Computed values

1. TlAlSe2 (space group I4/mcm): r²SCAN + SOC (remark: The undoped crystal's own electrons and holes change the coefficient by 10 μV/K or more up to 10¹⁸ per cm³ at 600 K and up to 10¹⁹ at 900 K, and the second set's often at heavier doping and lower temperature too. Those values hang on the gap, and on giving electrons and holes the same relaxation time. r2SCAN usually makes a gap too narrow. HSE06 gives these bands a gap of 0.79 eV) undoped carriers of each sign (600 K) 8.3e+16 per cm³, undoped carriers of each sign (900 K) 1.2e+18 per cm³
2. Bi2PdO4 (space group P4/ncc): HSE06 + SOC undoped carriers of each sign (900 K) 4.1e+16 per cm³